Compound	Case	Theory	Remark	Result
bare Ir(111)	Cl atom (bonded to Al) of intact adsorbed AlMeCl2, coverage 0.98 per nm²	PBEsol ΔSCF on r2SCAN+rVV10 geometries	not checked against measurements	core-level Cl 2p3/2 binding-energy shift (relative to Cl bonded to Al in gaseous AlMeCl2, after adding the adsorbate-free surface's work function) -1.97 eV
hydroxylated monoclinic HfO2(-111), with 2.3 terminal OH and 2.3 bridging OH per nm²	Cl atom (bonded to Si) of intact adsorbed SiCl4, coverage 0.76 per nm²	HSE06 ΔSCF on r2SCAN+rVV10 geometries	not checked against measurements; at best metastable, as a reacted form is lower	Cl 2p3/2 CLS vs. Si-bonded Cl in gas-phase SiCl4 -1.82 eV
InGaZnO4 (amorphous, bare surface)	Cl atom (bonded to Cl, and to Zn of the surface) of intact adsorbed Cl2, coverage 0.86 per nm²	PBEsol ΔSCF on r2SCAN+rVV10 geometries	not checked against measurements; one small patch, and a learned potential made the glass; partly dissociated, with a bond stretched by over 18%; at best metastable, as a reacted form is lower	Cl 2p3/2 binding energy minus that of Cl bonded to Cl in gaseous Cl2 -3.29 eV
amorphous Al2O3 with 7.2 OH per nm²	Cl atom (bonded to Si; Cl-Si 2.08 Å) of intact adsorbed SiMeCl3, coverage 0.90 per nm²	r2SCAN ΔSCF on r2SCAN+rVV10 geometries	not checked against measurements; one small patch, and a learned potential made the glass; the surface is metastable, as it has a lower form; at best metastable, as a reacted form is lower; a bond of the surface opens	core-level Cl 2p3/2 binding-energy shift (relative to Cl bonded to Si in gaseous SiMeCl3) -1.73 eV; initial-state part of the Cl 2p3/2 shift (relative to Cl bonded to Si in gaseous SiMeCl3) -0.69 eV; final-state (screening) part of the Cl 2p3/2 shift (relative to Cl bonded to Si in gaseous SiMeCl3) -1.04 eV
amorphous SiO2 with 4.1 Si-CH3 per nm²	Cl atom (bonded to Zr; Cl-Zr 2.34 Å; one of 2 alike) of intact adsorbed ZrCl4, coverage 0.69 per nm²	HSE06 ΔSCF on r2SCAN+rVV10 geometries	not checked against measurements; one small patch, and a learned potential made the glass; at best metastable, as a reacted form is lower	Cl 2p3/2 CLS vs. Zr-bonded Cl in gas-phase ZrCl4 -2.36 eV
clean CoSi2(111) surface with Si–Co–Si trilayer termination	Cl atom (bonded to Si of the surface; one of 2 alike) of reacted WCl5 (split into Cl2W (on Co and Si), 2 × Cl (on Si) and Cl (on Co and Si)), coverage 0.91 per nm²	RPBE ΔSCF on r2SCAN+rVV10 geometries	not checked against measurements; other products may be lower	ΔBE(Cl 2p3/2) vs. Cl bonded to H in HCl(g) (adsorbate-free surface work function Φ added) -4.09 eV
Si(100)-(2×1), with one H on each dimer atom	Cl atom (bonded to Nb; Cl-Nb 2.33 Å; one of 4 alike) of intact adsorbed NbCl5, coverage 0.85 per nm²	r2SCAN ΔSCF on r2SCAN+rVV10 geometries	not checked against measurements; less sure, as electrons probably drifted into a level that the hole pulls down	Cl 2p3/2 core-level shift relative to Cl bonded to Nb in gas-phase NbCl5 (heavy-atom neighbor at 2.27 Å) -2.40 eV; final-state (screening) part of the Cl 2p3/2 shift (relative to Cl bonded to Nb in gaseous NbCl5, 2.27 Å from its heavy neighbour) -1.46 eV
Mo(110) (clean surface)	Cl atom (bonded to Si) of intact adsorbed SiCl4, coverage 0.89 per nm²	PBEsol ΔSCF on r2SCAN+rVV10 geometries	not checked against measurements; at best metastable, as a reacted form is lower; a charge-transfer final state, so the main line may lie higher	ΔBE(Cl 2p3/2) vs. Cl bonded to Si in SiCl4(g) (adsorbate-free surface work function Φ added) -1.34 eV
(2×2)-O_hcp/Ru(0001) at θ_O = 0.25	Cl atom (in Cl4Si2; bonded to Si, and to Ru of the surface; Cl-Si 2.21 Å, Cl-surface Ru 2.53 Å) of reacted Si2Cl6 (split into Cl4Si2 (on O and Ru) and 2 × Cl (on Ru)), coverage 0.99 per nm²	PBEsol ΔSCF on r2SCAN+rVV10 geometries	not checked against measurements; other products may be lower	ΔBE(Cl 2p3/2) vs. Cl bonded to Si in Si2Cl6(g) (adsorbate-free surface work function Φ added) -2.21 eV
W(110) (clean surface)	Cl atom (bonded to 3 W of the surface) of reacted SiHCl3 (split into Cl2HSi (on W) and Cl (on W)), coverage 0.88 per nm²	r2SCAN ΔSCF on r2SCAN+rVV10 geometries	not checked against measurements; other products may be lower	ΔBE(Cl 2p3/2) vs. Cl bonded to Si in SiHCl3(g) (adsorbate-free surface work function Φ added) -2.08 eV; Cl 2p3/2 initial-state shift vs. Si-bound Cl in SiHCl3(g), adsorbate-free surface work function added 1.27 eV; final-state contribution to the Cl 2p3/2 core-level shift relative to Cl bonded to Si in gas-phase SiHCl3, with the work function of the adsorbate-free surface added -3.35 eV
clean RuAl(110)	Cl atom (bonded to Nb, and to Ru of the surface; one of 4 alike) of intact adsorbed NbCl5, coverage 1.00 per nm²	r2SCAN ΔSCF on r2SCAN+rVV10 geometries	not checked against measurements; at best metastable, as a reacted form is lower	Cl 2p3/2 XPS chemical shift from Cl in the 2.27 Å Cl–Nb bond of gas-phase NbCl5 (work function of the adsorbate-free surface added) -2.81 eV; initial-state part of the Cl 2p3/2 shift (relative to Cl bonded to Nb in gaseous NbCl5, 2.27 Å from its heavy neighbour, after adding the adsorbate-free surface's work function) -0.44 eV; final-state (screening) part of the Cl 2p3/2 shift (relative to Cl bonded to Nb in gaseous NbCl5, 2.27 Å from its heavy neighbour, after adding the adsorbate-free surface's work function) -2.37 eV
bare β-Si3N4(0001)	Cl atom (bonded to Si of the surface; one of 3 alike) of reacted AlCl3 (split into Al (on N) and 3 × Cl (on Si)), coverage 0.67 per nm²	r2SCAN ΔSCF on r2SCAN+rVV10 geometries	not checked against measurements; the surface is metastable, as it has a lower form; other products may be lower	Cl 2p3/2 CLS vs. Al-bonded Cl in gas-phase AlCl3 -1.32 eV; initial-state component of the Cl 2p3/2 binding energy shift with respect to Cl bound to Al in gaseous AlCl3 0.22 eV; final-state contribution to the Cl 2p3/2 core-level shift relative to Cl bonded to Al in gas-phase AlCl3 -1.54 eV